Calculated properties

Formula	Space group	System	Theory	Remark	Result
Co3GaGe2	No. 191	-	DFT (PBEsol)	without LO-TO splitting	highest Γ-point phonon frequency 347 1/cm
ordered Ge2.5Si2.5C2	No. 160	-	MACE-MPA-0 (machine-learned potential)	-	incompressibility 103 GPa
CsK2F3	No. 164	-	vdW-DF-cx	-	incompressibility 29 GPa
FrHgCu2S2	No. 12	-	DFT (PBEsol)	-	mean Hg-site bond distance (CN = 2) 2.633 angstrom
BaCu4Se3	No. 63	+3% (100) biaxial strain	DFT (PBEsol)	-	electronic DOS in a window of about ±0.4 eV centered on the Fermi energy 0.118 states/eV per atom; strain-induced change in total energy 10.33 meV per atom; average in-plane stress (tensile positive) 2.798 GPa
Mg2SnSiAs4	I-4	-1% biaxial strain in the (100) plane	DFT (r2SCAN)	-	hole effective mass (harmonic mean over directions) 0.301 m₀; 50th-percentile optical transition energy 4.228 eV; strain-induced change in total energy 1.367 meV per atom; average in-plane stress (tensile positive) -0.855 GPa
SiGe9	I-4m2	-	DFT (r2SCAN)	-	formation energy from the elements 0.01 eV/atom
InAu3O6	No. 2	-	MACE-MPA-0+D3(BJ) (machine-learned potential)	without LO-TO splitting	highest Γ-point phonon frequency 647 1/cm
Li5PSe	No. 123	-	MACE-MPA-0 (machine-learned potential)	without LO-TO splitting	highest Γ-point phonon frequency 445 1/cm
CuInSi2O6	No. 146	-0.5% (0001) biaxial strain	DFT (r2SCAN)	doubtful	hole effective mass (harmonic mean over directions) 4.778 m₀
NaAgGa2Se4	No. 121	-	HSE12s	-	theoretical band gap 1.57 eV
Sc2InGaO6	R3	-	hybrid DFT (HSE06)	-	theoretical minimum vertical band gap 4.899 eV